First-principles data

Crystal; Case; Theory; Remark; Result
cyclo[CH2CH2CH2CH2CH2CH2]* on Ir(211); -; rev-vdW-DF2; this method missed its lab check on binding energies; "ΔG of adsorption at 200 °C and a pressure of 10 Pa, harmonic adsorbate model 0.23 eV; ΔG of adsorption at 300 °C and a pressure of 10 Pa, harmonic adsorbate model 0.46 eV; ΔG of adsorption at 400 °C and a pressure of 10 Pa, harmonic adsorbate model 0.69 eV"
clean C54-TiSi2(001); "reaction Ru(chd)(CO)3 → Ru(chd)(CO)2* + CO* (with further changes of bonds; Ru(chd)(CO)3 = tricarbonyl(1,3-cyclohexadiene)ruthenium), lateral cell area 1.57 nm², under 10 Pa of gas"; transition-state theory on optB88-vdW//r²SCAN+rVV10; "r2SCAN+rVV10 missed its lab check on sticking probabilities; other bonds change too; the slab has a lower form; with estimated vibrations"; "log kb (base 10, backward reaction, s⁻¹) at 250 °C 1.3; log10 of the reaction probability at 250 °C 0.0"
SiCl3OH adsorbed on the Si-terminated Mo3Si(110) surface; -; optB88-vdW//rev-vdW-DF2; the same calculation in rev-vdW-DF2 missed its lab check on binding energies; "ΔG of adsorption at 200 °C and a pressure of 10 Pa, harmonic adsorbate model 0.63 eV; ΔG of adsorption at 300 °C and a pressure of 10 Pa, harmonic adsorbate model 0.88 eV; ΔG of adsorption at 400 °C and a pressure of 10 Pa, harmonic adsorbate model 1.14 eV"
interstitial B at the metastable form of the coincidence interface of RuAl(110) with O-terminated α-quartz SiO2(0001); areal solute density 1/1.26 nm⁻², commensurate 10:6 surface cells, θ = 0°, ε(SiO2) = 1.1%, -1%; DFT-r2SCAN; "not checked against measurements; an idealized interface, with no sites tried inside the SiO2; the partner has distorted; the clean interface may be only metastable; may not be fully relaxed; the host has moments that may be an artifact; the interface was relaxed in a higher electronic state"; lowest segregation energy relative to an interstitial site in bulk RuAl (negative = favored) -1.59 eV
amorphous SiOCN with 11% H (modelled as Si40O40N18C10H14); reaction Si-N + HCl → Si-Cl + H-N of one molecule with one Si-N bond, at one 1.75 Å bond picked for a low product, with the attacked Si bonded to 2 O and 2 N, and the leaving N to 3 Si at angles of 125° and 126° to the bond; PBE0-D3(BJ) on r²SCAN+rVV10 geometries; "the glass is a bond-switching model; the highest of 2 saddles"; calculated E_LUMO − E_HOMO at Γ for the TS cell 6.17 eV
hydroxylated (0001) surface of wurtzite ZnO with 5.6 bridging OH groups per nm²; "O atom (bonded to H and C, and to Zn of the surface; donating an H bond to O) of intact adsorbed acetic acid, 0.92 nm⁻² coverage"; r²SCAN ΔSCF on r²SCAN+rVV10 geometries; "not checked against measurements; the slab has an unscreened polarization field; at best metastable, as a reacted form is lower; a bond of the surface opens"; "O 1s CLS vs. gaseous AcOH (O site bonded to H and C) -4.71 eV; initial-state part of the O 1s shift (relative to O bonded to H and C in gaseous AcOH) -2.44 eV; final-state (screening) part of the O 1s shift (relative to O bonded to H and C in gaseous AcOH) -2.27 eV"
baddeleyite (zirconium(IV) oxide); Re_Zr center, spin state with total moment 1 μB for defect charge +2 and 2 μB for defect charge +1; DFT-HSE06; -; "E(2+/+) - E_VBM 2.01 eV; E_CBM - E(2+/+) 3.28 eV"
aqueous reaction of Cl2 with Ge(GeH3)(OH)2-GeH3 (a model cluster for germanium) that oxidizes the Ge–Ge bond; concerted oxidation with 3 additional explicit waters, etchant concentration 1 mol L⁻¹; ωB97M-V/C-PCM//B3LYP-D4; "this method missed its lab check; ωB97M-V's barriers for Ge and SiGe are far above those from measured etch rates"; "ΔG‡ at 25 °C (maximum rise in G from the reactants or any prior minimum) 94.7 kJ/mol; log10 of the reaction rate per bond in 1/s from the Eyring equation at 25 °C with 1 M etchant -3.8"
monoclinic (P21/c) HfO2 with Gd on 3.12% of the cation sites, Sc on 3.12% of the cation sites and compensating vacancies on 1.56% of the O sites; stress-free, one quasi-random Hf30GdScO63 cell; HSE06 on r²SCAN+rVV10 geometries; "not checked against measurements; 4f levels left out"; "top of the occupied states relative to that of the polar Pca2_1 phase, anion-aligned 0.00 eV; CBM position referenced to the CBM of the polar Pca21 phase, using anion alignment 0.18 eV"
AlI + H → Al + HI (all species adsorbed on Al-terminated Al3Ta(110)); -; harmonic transition-state theory on optB88-vdW//rev-vdW-DF2; "the same calculation in rev-vdW-DF2 missed its lab check on barriers; probably too high; only an estimate, as no saddle converged"; log10 of the reverse rate constant in s⁻¹ at 300 °C, per site at unit coverages 13.1
a-In–Ga–Zn–O with cation ratio In:Ga:Zn = 3:1:2; "O atom (bonded to 1 Ga and 3 Zn; 3.08 Å from the defect) at interstitial H (charge -1; as H on metal; nearest metals Zn at 1.7 Å, Ga at 1.8 Å, In at 2.6 Å, Ga at 3.2 Å and Zn at 3.2 Å)"; LAK on r²SCAN geometries; "such values missed their lab check; a learned potential made the glass; usually not the lowest form at this charge"; C_Q (e²qQ/h) of ¹⁷O -2.51 MHz
monoclinic hafnium(IV) oxide; H_i–N_O pair, charge -1, spin 1/2, on the O site with 3 Hf at a mean 2.08 Å, about C1 symmetry, nucleus: Hf with 6 O at 2.11 to 2.25 Å, 1 N at 2.15 Å and 1 H at 2.39 Å, with the most spin; PBEsol on HSE06 geometries; this charge is never the stable one; Voronoi spin population of the atom 0.197 electrons